First-principles data

According to r²SCAN+rVV10//rev-vdW-DF2, the reaction of adsorbed CH3OH with adsorbed O to give adsorbed CH3O and adsorbed OH on Ru(0001) pre-covered with 9.8 O atoms per nm² (A = 1.02 nm²) (remark: the same calculation in rev-vdW-DF2 missed its lab check on clean surfaces' barriers) has a transition-state energy relative to the separately adsorbed reactants of 0.39 eV, an E_a of the reverse step, with the products adsorbed apart as the reference of 0.13 eV and a coverage-induced shift of the transition-state energy from its clean-surface value, both relative to the gas phase of 0.35 eV.

According to r²SCAN+rVV10//rev-vdW-DF2, the reaction ZrI4* + AlI3* → AlI4* + ZrI3* on Al-terminated D023-ZrAl3(110) (remark: the same calculation in rev-vdW-DF2 missed its lab check; the path's real top is probably higher; only an estimate, as no saddle converged; further bonds break past the saddle; the top lies below the separated reactants or products) has a transition-state energy relative to the separately adsorbed reactants of 0.84 eV.

According to rev-vdW-DF2, CH3C(O)CHC(O)CH3(a) + O(a) → CH3C(O)CHC(CH2)O(a) + OH(a) on the Rh(100) slab (acac: acetylacetonate) (remark: this method missed its lab check) has a transition-state energy relative to the separately adsorbed reactants of 0.86 eV.

At the optB88-vdW//rev-vdW-DF2 level, the reaction CH3* + O* → CH2* + OH* on Ir(100) (remark: the same calculation in rev-vdW-DF2 missed its lab check; a lower minimum lies just before the saddle) shows a transition-state energy relative to the separately adsorbed reactants of 0.83 eV.

At the r²SCAN+rVV10//rev-vdW-DF2 level, the reaction of adsorbed NH3 with adsorbed Br to give adsorbed NH2 and adsorbed HBr on Mo(321) pre-covered with 6.3 Br atoms per nm² (A = 1.11 nm²) (remark: the same calculation in rev-vdW-DF2 missed its lab check on clean surfaces' barriers; the layer rearranges into a higher form than its reference, and a lower one may exist) shows a transition-state energy relative to the separately adsorbed reactants of 1.84 eV.